Calculated properties

1. rhombohedral In2RuAlO6 [R-3], with the lattice vectors of Bi2RuAlO6: HSE06 hybrid DFT net magnetization 0.10 μB/atom